When WTiRu6 (P-6m2, No. 187) is calculated with DFT (PBEsol) (remark: without LO-TO splitting), the ω_max(Γ) is 237 cm⁻¹.
When BaGa6 (P4/mmm, No. 123) is calculated with DFT (PBEsol), the DOS within ~0.2 eV of EF is 0.401 states/eV per atom.
We ran DFT (PBEsol) on HfMoGe (Pnma) (+3% biaxial strain in the (100) plane) and found that its average volume per atom is 17 Å^3/atom.
When MgPbCdO2ICl (Cm, No. 8) is calculated with RS-DDH, the theoretical minimum direct band gap is 4.336 eV.